GaN in P63mc (wurtzite structure, under a constant hydrostatic tension of 2 GPa, in shear on (0001) along [1-100], other stresses relaxed, stress and strain counted from the hydrostatic state) was studied in r2SCAN, where its length of the most stretched Ga–N bond at 35% shear strain equals 2.133 Å and its length of the most stretched Ga–N bond at 35.9% shear strain equals 2.168 Å.